Simulation summary

When one impact of a neutral 50 eV Ar atom on Br-passivated 2×1 Si(100) surface with each dimer atom capped by a single Br (incident at 55° from the normal, on a line that passes 1.80 Å from Br 2.1 Å above the top and 1.84 Å from Br 2.1 Å above the top, slab at 0 K, at the moment of the greatest force on the projectile) is calculated with r2SCAN molecular dynamics (remark: one trajectory, not a mean), the F_net on the projectile is 39.8 eV/Å, the d(projectile–nearest Si) is 1.52 Å, the projectile depth below the topmost host atom (negative if above) is 1.27 Å and the projectile KE is 18.69 eV.